DFT results

We ran r²SCAN on Cu(O₂)(SeO₃) (space group P2₁/c, monoclinic) and found that its mean atoms-in-molecules (AIM) basin volume for Cu is 10.7 Å³, its mean atoms-in-molecules (AIM) basin volume for Se is 14.3 Å³ and its mean atoms-in-molecules (AIM) basin volume for O is 13.2 Å³.
We ran r²SCAN on CeIrH₄ (space group C2/c, monoclinic) and found that its mean atoms-in-molecules (AIM) basin volume for Ce is 18.9 Å³, its mean atoms-in-molecules (AIM) basin volume for Ir is 22.2 Å³ and its mean atoms-in-molecules (AIM) basin volume for H is 5.9 Å³.